DFT results

[r2SCAN+D3(BJ)] silicon phosphide (space group P-3m1), +2% (0001) biaxial strain: strain along the (0001) plane normal = -1.884 %
[r²SCAN] titanium arsenide (space group P-6m2), -2% (0001) biaxial strain: strain along the (0001) plane normal = 1.257 %